Calculated properties

Compound; Theory; Remark; Effective work function [eV]
crystalline NbTaC2 on amorphous HfO2 with 7 O/nm² between them; r2SCAN meta-GGA; "a learned potential made the glass; this method failed its lab check"; 4.110
crystalline NbC/a-HfSiO4 gate stack, interfacial oxygen 7 nm⁻²; r2SCAN meta-GGA; "a learned potential made the glass; this method failed its lab check"; 4.434
Ni3Pt/a-Al2O3 gate stack; r2SCAN meta-GGA; "a learned potential made the glass; this method failed a lab check: effective work function on HfO₂"; 4.676
crystalline NbN/a-Al2O3 gate stack; r2SCAN meta-GGA; "a learned potential made the glass; this method failed its lab check"; 3.476
crystalline Ti3ZrN4/a-Al2O3 gate stack, interfacial oxygen 2 nm⁻²; r2SCAN meta-GGA; "a learned potential made the glass; this method failed its lab check"; 3.910
crystalline Zr3Nb on amorphous HfO2 with 7 O/nm² between them; r2SCAN meta-GGA; "a learned potential made the glass; this method failed its lab check"; 3.617
Y3Al/a-HfO2 gate stack; r2SCAN meta-GGA; "a learned potential made the glass; this method failed a lab check: effective work function on HfO₂"; 3.287
crystalline PtTc/a-Al2O3 gate stack, interfacial oxygen 7 nm⁻²; r2SCAN meta-GGA; "a learned potential made the glass; this method failed its lab check"; 6.266